Simulation summary

crystal  space group  theory  average nearest-neighbor distance around Bi (CN = 4) [Å]
Cu6BiSbSe8  Amm2, orthorhombic  DFT (r2SCAN)  2.802
Ga4AlBN4Bi2  Cm, monoclinic  DFT (r2SCAN)  2.798